Simulation summary

- the gas-phase dissociative electron attachment e⁻ + Pt(NH2)(acac) → Pt(NH2)⁻ + acac, acac: acetylacetonato: ωB97M-V//ωB97X-D3(BJ) (remark: not checked against measurements) thermodynamic threshold (T = 0 K) 2.15 eV
- gas-phase dissociative electron attachment e⁻ + MgPhCl → MgCl⁻ + Ph: CCSD(T)//ωB97X-D3(BJ) (remark: not checked against measurements) thermodynamic threshold (T = 0 K) 1.58 eV